Simulation summary

Compound & Space group & System & Theory & Computed energy band gap [eV] & lab value \\
\hline
tetragonal RhPdZn2 & P4/mmm & - & MS-B86bl & 0.00 & - \\
tetragonal AlBN2 & P-4m2 & under an applied pressure of 10 GPa & B1WC & 4.32 & - \\
orthorhombic AgGaSTe & I212121 & lattice fixed to that of AgInSTe & HSE06 & 1.16 & - \\
ZnSnF6 & R-3 & -3% biaxial strain in the (0001) plane & DD-RSH-CAM & 10.70 & - \\
monoclinic ordered AgInZrTe2.5Se0.5 & Pm & - & HSE06 & 0.31 & - \\
cubic Pd7Li & Fm-3m & lattice fixed to that of Pd7Ni & HSE06 & 0.00 & - \\
S & C2221 & +0.75% biaxial strain in the (001) plane & HSE06+D3 & 2.94 & unstrained S (orthorhombic, Fddd): band gap = 2.6 eV \\
rhombohedral BiSbAs2 & R3m & uniaxially strained by -0.5% along [1-100] & r2SCAN+D3(BJ) & 0.00 & - \\
cubic BaPt4In & F-43m & - & HSE12s+SOC & 0.00 & - \\
tetragonal CuGaI4 & I-4 & under an applied pressure of 2 GPa & HSE06 & 2.73 & - \\
monoclinic WMoN & C2/m & - & HSE06 & 0.00 & - \\
cubic ordered Mg2Sn0.5Si0.5O4 & F-43m & - & DD-r2SCANH & 6.84 & - \\
monoclinic ordered Sr2.5Ca0.5Ag2Hg & C2/m & - & HSE03 & 0.00 & - \\
2H-SiC & - & - & WC & 2.16 & band gap = 3.33 eV (2H) \\
hexagonal Na3Sb & P63/mmc & at 2 GPa & HSE06 & 1.24 & Na3Sb (hexagonal, Na3As type, P63/mmc): band gap = 1.1 eV (n-type) \\
cubic ordered Ti0.5Zr0.5Zn & Fm-3m & lattice fixed to that of HfZrZn2 & PBEsol+DMFT & 0.00 & - \\
tau-MnAl & - & -0.8% equibiaxial strain in (110) & HSE03 & 0.00 & - \\
monoclinic Ba2ReH7 & Cm & (001) biaxial strain, ε∥ = +1.6%, ε⊥ = 0 & HISS+SOC & 2.64 & - \\
trigonal AlB2N3 & P3m1 & under an applied pressure of 5 GPa & PBEsol & 2.83 & - \\
orthorhombic AgGaSe2 & Amm2 & - & LDA & 0.00 & AgGaSe2 (chalcopyrite, I-42d): band gap = 1.83 eV (300 K) \\
tetragonal AlGa2PSb2 & I-4m2 & lattice fixed to that of AlGa2PAs2 & r2SCAN & 0.65 & - \\
cubic TiVW2 & F-43m & - & r2SCAN & 0.00 & - \\
SrLaPt2P2 & P-3m1 & - & HSE06 & 0.00 & - \\
tetragonal ordered KCaP0.5As0.5 & P4mm & - & rMS-RPBEl & 1.86 & - \\